Computed values

bare Cu(111), surface Cu atom (bonded to 9 Cu, and to Sb of the adsorbate; level with the adsorbate-free surface's top heavy atom; one of 3 alike) beside reacted SbBr3 (split into Sb (on Cu) and 3 × Br (on Cu)), coverage 1.14 per nm² by PBEsol ΔSCF on r²SCAN+rVV10 geometries (remark: its lab check passed, but had no case like this; other products may be lower) -> binding energy of the Cu 2p3/2 photoemission line (zero at the Fermi level, calibrated using one measured line) 932.91 eV, EB(Cu 2p3/2) − EB(substrate Cu 2p3/2) 0.10 eV